Simulation summary

We ran SevenNet-0 (machine-learned potential) on Sr2TiNbO6 (space group P4/mmm) and found that its elastic constant C44 is 67.23 GPa, its Hill-averaged Poisson ratio is 0.293, its longitudinal sound velocity v_l (polycrystalline) is 7.175 km/s, its transverse elastic wave velocity in the polycrystal is 3.879 km/s and its Debye temperature from elastic constants is 547.9 K.
We ran MACE-MPA-0 (machine-learned potential) on MnB2VO6 (space group R-3) and found that its elastic constant C44 is 39.64 GPa.